Simulation summary

| compound | space group | system | method | total energy per atom referenced to zero strain [meV/atom] | uniaxial tensile stress (negative in compression) [GPa] |
|---|---|---|---|---|---|
| WMoS2Te2 | P-6m2 | -3% uniaxial strain along [1-100] | rVV10 | 10.36 | -4.902 |